transition-state theory on r²SCAN+rVV10 gives the reaction Hf(NMe2)4 → C8H23HfN4* + H* (by C-H scission; Hf(NMe2)4 = tetrakis(dimethylamido)hafnium) at a full inhibitor layer of phenol (bound by phenol → C6H5O* + ½ H2; 2.5 per nm²), less one molecule per cell, on pristine Ru(0001) (cell footprint 1.57 nm², gas pressure set to 10 Pa) (remark: not checked against measurements; an unconfirmed saddle; assumes that the H is carried off; with estimated vibrations) a log10 of the net rate per site in s⁻¹ at 150 °C, for this reaction in the absence of competing ones of 1.3, a log10 of the net rate per site in s⁻¹ at 250 °C, for this reaction in the absence of competing ones of -0.2 and a log10 of the net rate per site in s⁻¹ at 350 °C, for this reaction in the absence of competing ones of -1.2.